With PET-MAD-S 1.6 (machine-learned potential), we obtain for the (1 0 0) surface of ordered Si₁.₅Ge₀.₅C in Pmn2₁ (9.3 Å thick layer) a surface energy of 1.53 J/m2. With optB86b-vdW, we obtain for the (1 0 0) surface of Bi₂HgSn₂ in P4/mbm (12.9 Å thick layer) (remark: doubtful: it includes the strain energy of another functional's geometry) a surface energy of 0.44 J/m2. With DFT-HSE06, we obtain for the (0 1 0) surface of Ga₃InPSb₃ in P1 (4.3 Å thick layer) (remark: doubtful: it includes the strain energy of another functional's geometry) a surface energy of 0.37 J/m2. With r2SCAN+rVV10, we obtain for the (0 1 0) surface of Lu₂Si₂O₇ in P2₁/c (5.3 Å thick layer) a surface energy of 1.45 J/m2. With HSEsol, we obtain for the (11-20) surface of Hf3ZrBi2P2 in P3m1 (9.5 Å film) (remark: doubtful: it includes the strain energy of another functional's geometry) a surface energy of 1.69 J/m2. Calculations on the (100) surface of SrMg2O3 in Immm (5.0 Å film) with MACE-MPA-0 (machine-learned potential) yield a surface energy of 1.40 J/m2. With DFT-HSE06, we obtain for the (1 1 0) surface of ZnRhSc₂ in Fm3̄m (4.6 Å thick layer) (remark: doubtful: it includes the strain energy of another functional's geometry) a surface energy of 1.29 J/m2. With vdW-DF3-opt2, we obtain for the (0 0 1) surface of CuCo₄Se₈ in F4̄3m (4.9 Å thick layer) (remark: doubtful: it includes the strain energy of another functional's geometry) a surface energy of 0.53 J/m2.